Simulation summary

A Zn atom (neighbours O at 1.90, 1.91 and 1.93 Å; nearest metal Zn at 2.97 Å; 2.21 Å from the defect) at an O vacancy (charge +2; the missing O was bonded to 3 In and 1 Zn; nearest metals In at 2.2 Å, Zn at 2.2 Å, In at 2.5 Å, In at 2.5 Å and Zn at 3.2 Å) in a-InZnO (In:Zn = 1:2) was studied in r2SCAN ΔSCF (remark: not checked against measurements; a learned potential made the glass; includes a lasting rearrangement of the glass; without the cell's charged background, about 0.2 eV higher per unit of positive charge), where its Zn 2p binding energy relative to the average for zinc in the defect-free film equals 0.68 eV.